Computed values

C9H10AsNO4 in P-1, triclinic
functional: r2SCAN+rVV10
formation energy per atom: -0.3 eV atom⁻¹

Cu2BaGeS4 in I222, orthorhombic
functional: r2SCAN
formation energy per atom: -0.9 eV atom⁻¹

AuTlH2F8 in P-1, triclinic
functional: r2SCAN+rVV10
formation energy per atom: -1.6 eV atom⁻¹

V4W3Mo in Pmmm
functional: r2SCAN
formation energy per atom: -0.1 eV atom⁻¹